Simulation summary

formula; theory; remark; terrace hopping rate per path at 25 °C [s⁻¹]; terrace hopping rate per path at 100 °C [s⁻¹]; terrace hopping rate per path at 250 °C [s⁻¹]; terrace hopping rate per path at 400 °C [s⁻¹]
single Ti atom adsorbed at the B step edge (triangular microfacet) of Rh(111); transition-state theory on r2SCAN+rVV10 with PBEsol's prefactor; "this method missed its lab check on barriers; the slab's magnetism may be an artefact"; 1.7e+07; 1.9e+08; 3e+09; 1.4e+10